Crystal	System	Method	Remark	Energy relative to the polar Pca21 phase [meV per formula unit]
tetragonal ZrO2:Mg,Ta (P42/nmc, 6.25% Mg and 12.5% Ta relative to all cations)	zero stress, one Zr26Ta4Mg2O64 special quasirandom structure (SQS)	r2SCAN+rVV10	this method missed its lab check	24.9